First-principles data

formula	symmetry	method	mixing enthalpy with respect to P-43m TaCoGe and P-43m TaIrGe [meV/atom]
tantalum cobalt iridium germanide Ta2CoIrGe2	No. 35	r²SCAN	17.97